Computed values

atomic S on the mono-Cl Si(100) 2×1 dimer surface, coverage 0.85 per nm² | rev-vdW-DF2//r2SCAN+rVV10 (remark: not checked against measurements; a bond of the surface opens) | E_slab+ads − E_slab − E_ads,free: -4.11 eV